We ran r2SCAN+U+V (U and V by linear response) on V4LiO5F7 (space group P1) (element: V) and found that its energy gap at the r²SCAN+U+V level is 3.02 eV.